First-principles data

GaPSe$_{4}$ in #112, Se-site Sb (SbSe), substitution level 1/32 / LDA / calculated largest E$_{g}$ near the Fermi energy: 0.749 eV / calculated highest occupied to lowest unoccupied eigenvalue gap: 0.101 eV